Calculated properties

At the r²SCAN level, an O atom (bonded to 2 In and 1 Ga; 3.62 Å from the defect) at interstitial H (charge -1; as a hydroxyl; nearest metals Zn at 2.4 Å, In at 2.7 Å, In at 2.8 Å, Zn at 2.9 Å and In at 2.9 Å) in low-density non-crystalline InGaZnO$_4$ (mass density 4.75 g/cm³) (remark: such values missed their lab check; a learned potential made the glass; metals trap two of the electrons, and in HSE06 such forms are almost never as stable as charge +1; includes a lasting rearrangement of the glass) shows a ¹⁷O C_Q of 4.76 MHz and a η$_Q$ of 0.58.